Calculated properties

Task: estimate the r2SCAN meta-GGA result for an O atom (neighbours Zn at 2.00 Å (which has 4 O), In at 2.13 Å (5 O), Zn at 2.14 Å (4 O), Zn at 2.14 Å (5 O); 2.81 Å from the defect) at an O vacancy holding one H (charge +1; as H on metal; the missing O was bonded to 2 In and 1 Zn; nearest metals Zn at 1.8 Å, In at 2.0 Å, In at 2.3 Å, In at 3.3 Å and Zn at 3.5 Å) in amorphous phase of In-Ga-Zn-O with 2:1:3 cation stoichiometry (remark: such values missed their lab check; a learned potential made the glass).
Answer: oxygen-17 quadrupolar coupling C_Q -0.88 MHz and quadrupolar asymmetry parameter η$_{Q}$ 0.81

Q: What does HSE06 on r2SCAN geometries give for an O atom (bonded to 3 In at 2.06 to 2.09 Å) (the lower in coupling of 2 such) in amorphous In-Ga-Zn oxide (In:Ga:Zn = 4:1:1) (defect-free, quenched sample 1) (remark: such values missed their lab check; a learned potential made the glass)?
A: The oxygen-17 quadrupolar coupling C_Q is 3.63 MHz.

Q: What does HSE06 on r2SCAN geometries give for an O atom (bonded to 2 In and 1 Ga; 2.92 Å from the defect) at an O vacancy holding one H (charge +1; as H on metal; the missing O was bonded to 1 In, 1 Ga and 1 Zn; nearest metals Ga at 1.8 Å, In at 2.1 Å, Zn at 2.4 Å, In at 3.2 Å and Zn at 3.3 Å) in amorphous phase of In-Ga-Zn-O with 4:2:3 cation stoichiometry (remark: such values missed their lab check; a learned potential made the glass)?
A: The oxygen-17 quadrupolar coupling C_Q is 4.68 MHz.

Q: What does LAK on r2SCAN geometries give for an O atom (bonded to 4 In; 3.67 Å from the defect) at an O vacancy holding one H (charge -1; as H on metal; the missing O was bonded to 2 Ga and 1 Zn; nearest metals In at 2.0 Å, In at 2.1 Å, In at 2.4 Å, Ga at 2.8 Å and Ga at 3.5 Å) in a-InGaZnO$_{4}$ (remark: such values missed their lab check; a learned potential made the glass; it may ionize in a larger cell; metals trap two of the electrons, and in HSE06 such forms are almost never as stable as charge +1)?
A: The oxygen-17 quadrupolar coupling C_Q is -1.06 MHz.

Task: estimate the HSE06 on r2SCAN geometries result for an O atom (bonded to 2 Ga and 1 Zn at 1.81 to 2.02 Å) (the lower in coupling of 2 such) in amorphous phase of In-Ga-Zn-O with 1:3:2 cation stoichiometry (undefected host, quenched structure no. 5) (remark: such values missed their lab check; a learned potential made the glass).
Answer: oxygen-17 quadrupolar coupling C_Q 4.97 MHz

Task: estimate the r2SCAN meta-GGA result for an O atom (bonded to 1 Ga and 3 Zn; 3.62 Å from the defect) at interstitial H (charge -1; as H on metal; nearest metals Ga at 1.5 Å, Ga at 2.3 Å, Zn at 2.5 Å, Zn at 3.0 Å and Ga at 3.1 Å) in amorphous phase of In-Ga-Zn-O with 1:1:4 cation stoichiometry (remark: such values missed their lab check; a learned potential made the glass; usually not the lowest form at this charge).
Answer: oxygen-17 quadrupolar coupling C_Q -2.86 MHz and quadrupolar asymmetry parameter η$_{Q}$ 0.17

Q: What does HSE06 on r2SCAN geometries give for an O atom (bonded to 3 In; 3.00 Å from the defect) at an O vacancy holding one H (charge -1; as H on metal; the missing O was bonded to 2 In and 1 Ga; nearest metals In at 2.0 Å, In at 2.0 Å, In at 3.4 Å, In at 3.4 Å and In at 3.5 Å) in a-In-Ga-O (cation ratio In:Ga = 3:1) (remark: such values missed their lab check; a learned potential made the glass; metals trap two of the electrons, and in HSE06 such forms are almost never as stable as charge +1)?
A: The oxygen-17 quadrupolar coupling C_Q is 4.23 MHz.

Task: estimate the HSE06 on r2SCAN geometries result for an O atom (bonded to 1 In, 1 Ga and 1 Zn at 1.82 to 2.19 Å) in amorphous phase of In-Ga-Zn-O with 1:1:2 cation stoichiometry (undefected host, quenched structure no. 5) (remark: such values missed their lab check; a learned potential made the glass).
Answer: oxygen-17 quadrupolar coupling C_Q 4.82 MHz

Q: What does HSE06 on r2SCAN geometries give for an O atom (bonded to 3 In at 2.03 to 2.12 Å) in amorphous In-Ga-Zn oxide (In:Ga:Zn = 10:1:1) (defect-free, quenched sample 3) (remark: such values missed their lab check; a learned potential made the glass)?
A: The oxygen-17 quadrupolar coupling C_Q is -2.95 MHz.

Q: What does r2SCAN meta-GGA give for an O atom (bonded to 2 Ga and 1 Zn; 3.52 Å from the defect) at an O vacancy holding one H (charge +1; as H on metal; the missing O was bonded to 2 Ga and 1 Zn; nearest metals Zn at 1.9 Å, Ga at 2.1 Å, Ga at 2.2 Å, Ga at 3.2 Å and Zn at 3.2 Å) in a-Ga-Zn-O (cation ratio Ga:Zn = 1:1) (remark: such values missed their lab check; a learned potential made the glass)?
A: The oxygen-17 quadrupolar coupling C_Q is 5.08 MHz and the quadrupolar asymmetry parameter η$_{Q}$ is 0.66.

Q: What does r2SCAN meta-GGA give for an O atom (bonded to 2 In and 1 Ga; 3.54 Å from the defect) at interstitial H (charge -1; as H on metal; nearest metals Ga at 1.6 Å, In at 2.7 Å, Zn at 2.8 Å, In at 3.1 Å and Ga at 3.5 Å) in amorphous phase of In-Ga-Zn-O with 2:2:1 cation stoichiometry (remark: such values missed their lab check; a learned potential made the glass; usually not the lowest form at this charge; includes a lasting rearrangement of the glass)?
A: The oxygen-17 quadrupolar coupling C_Q is 4.81 MHz and the quadrupolar asymmetry parameter η$_{Q}$ is 0.15.

Task: estimate the r2SCAN meta-GGA result for an O atom (bonded to 4 In; 2.45 Å from the defect) at interstitial H (charge -1; as H on metal; nearest metals In at 1.8 Å, In at 2.3 Å, In at 2.5 Å, In at 2.5 Å and In at 3.2 Å) in a-In$_{2}$O$_{3}$ (remark: such values missed their lab check; a learned potential made the glass; usually not the lowest form at this charge).
Answer: oxygen-17 quadrupolar coupling C_Q 1.96 MHz and quadrupolar asymmetry parameter η$_{Q}$ 0.81